Mo(100) slab, initially bare, with Cl surface coverage of 15.2 atoms per square nanometre, removal of one surface atom as MoCl4(g), in-plane supercell area: 0.79 nm2 by rev-vdW-DF2//r2SCAN+rVV10 (remark: not checked against measurements; a rebuilt layer, which a real surface needn't reach; an upper bound; r2SCAN+rVV10's magnetism here may be an artefact) => energy required for removal at the least strongly held site found, any ligands being taken from the surface 0.55 eV
WSi2 in I4/mmm, Al on Si's site by PBEsol + defect scattering theory (remark: not checked against measurements; only the initial slope, as a whole at.% may add far less; may not be converged with the cell's size) => direction-averaged residual resistivity per atomic percent in the dilute limit 6.47 μΩ cm per at.%
CHC(C)OH on the (211) surface of rhodium by rev-vdW-DF2 (remark: this method missed its lab check) => formation energy relative to CH₄(g), H₂O(g) and H₂(g) 2.72 eV
wurtzite AlN, As on the N site, q = +1, S = 1/2, no electron-phonon scattering, defect density 1e20 cm⁻³, orientational average by PBEsol (partly with r2SCAN force constants) + T-matrix and Boltzmann transport (remark: the same calculation in r2SCAN missed its lab check on dopants that give free carriers; the defect's scattering is probably a little low; leaves out scattering by the defect's spin or reorientation; from a small supercell, whose images affect the defect strongly; sensitive to a small gap between the defect's levels) => lattice thermal conductivity κ_L at 300 K including only the force-constant perturbation of the defect 95.4 W/(m K)
two-atom system of uncharged Nb and Ir in free space, collision: head-on, energy: CM frame, electronic state: lowest found by scalar-relativistic MP2 (remark: not checked against measurements) => distance of closest approach at 300 eV 0.947 Å, distance of closest approach at 1000 eV 0.718 Å, distance of closest approach at 3000 eV 0.527 Å
amorphous SiO2 with 4.1 OH per nm², etch step (*O)3SiF + HBr(g) → (*O)2SiBrF + *OH (HBr breaking the Si-O back bond), at the Si that starts bonded to F at 1.56, O at 1.61, O at 1.62 and O at 1.63 Å, whose 1.63 Å bond breaks, 1.45 nm² cell by r2SCAN+rVV10 (remark: one patch of a glass that a learned potential made; one site of one small amorphous model; the surface is metastable, as it has a lower form) => highest occupied orbital energy of the initial slab on the absolute vacuum scale -8.03 eV, E_LUMO − E_vac of the slab before reaction -1.85 eV, change in the slab's outward dipole per simulation cell on going from the unreacted surface to the saddle point -0.41 e Å
InGaZnO₄ in P2/m, #10, P on the O site, cation-ordered structure, O site coordinated by 3 In + 1 Zn (mean distance 2.12 Å), total magnetic moment 1 μB for q = +4 and 0 μB for q = +3 by DD-r2SCAN (remark: it has rearranged away from the named sites; one charge is never the lowest (negative U); an unsure charge correction; such values missed their lab check) => E_em^vert (e⁻ capture, initial q = +4) 0.47 eV, vertical electron photoionization energy of the defect in charge state +3 2.90 eV, E_em for hole capture at q = +3 (vertical, if radiative) 1.18 eV, vertical photoionization energy for hole emission from charge state +4 3.62 eV
diamond cubic Si in Fd-3m, Zn on Si's site, in its lowest form at each charge by HSE06 hybrid DFT => (-1/-2) charge transition level above the VBM at -1.5% hydrostatic volume change 0.645 eV, (-1/-2) charge transition level above the VBM at +1.5% hydrostatic volume change 0.655 eV, defect level (-1/-2) above E_v with -2% biaxial strain in the (001) plane, in the energetically preferred orientation 0.626 eV, defect level (-1/-2) above E_v with +2% biaxial strain in the (001) plane, in the energetically preferred orientation 0.563 eV, thermodynamic transition level (-1/-2) relative to the valence band maximum, uniaxial stress along [110] giving -1% strain, energetically preferred orientation 0.626 eV, thermodynamic transition level (-1/-2) relative to the valence band maximum, uniaxial stress along [110] giving +1% strain, energetically preferred orientation 0.638 eV
wurtzite-structure AlN with 33.3% of its cation sites occupied by Y, cell and ions relaxed to zero stress, single Al₃₂Y₁₆N₄₈ SQS cell by r2SCAN+rVV10 => mean Bader charge on Al atoms 2.48 e, mean Bader charge on Y atoms 1.96 e, mean Bader charge on N atoms -2.31 e
gas-phase dissociative attachment (e + PH₂(SH) → SH + PH₂⁻) by ωB97M-V//ωB97X-D3(BJ) (remark: not checked against measurements) => thermochemical threshold E_th(0 K) 1.61 eV
ScSi in Cmcm, #63, interstitial Si by r2SCAN + transition-state theory with r2SCAN vibrations (remark: this method missed its lab check on diffusion in compounds; a lower path may exist) => base-10 logarithm of the b-axis defect diffusivity in cm²/s at 300 °C -16.5
bare TiN(100) surface, reaction Ru(EtCp)2 → C14H17Ru* + H* (by C-H scission, on the surface's metal atoms; Ru(EtCp)2 = bis(ethylcyclopentadienyl)ruthenium) at a full inhibitor layer of thiophene (bound by thiophene → C4H3S* + ½ H2; 3.9 per nm²), less one molecule per cell,, supercell area 1.78 nm², p_gas = 10 Pa by transition-state theory on optB88-vdW//r2SCAN+rVV10 (remark: not checked against measurements; from a constrained structure, not a true saddle; with estimated vibrations) => Arrhenius activation energy of the reaction from the adsorbed state at 250 °C 1.08 eV, log10 of the surface reaction rate constant relative to the adsorbed state, k in s⁻¹, T = 250 °C 3.1, log10 of the probability of reaction per gas-surface collision at 250 °C -4.6